DFT results

crystal	symmetry	system	theory	cleavage energy [J/m^2]
Hf2ZrS4Se2	C2	sheet, 2 layers	rVV10	0.4
SnBiSbTe4	P2/m	sheet, 2 layers	rVV10	0.4
ordered InTe0.5Se0.5	P-3m1	sheet, 2 layers	r²SCAN+D3(BJ)	0.2
WMoSSe3	P21/m	sheet, 2 layers	rVV10	0.5
MoVS3Se	Cm	sheet, 1 layer	r²SCAN+D3(BJ)	0.5
Hf3Ta2Se10	C2/m	sheet, 2 layers	rVV10	0.5
Hf2S3Te	Pm	sheet, 2 layers	rVV10	0.4
ScTaS4	P2/m	sheet, 1 layer	HSE06+D3	0.3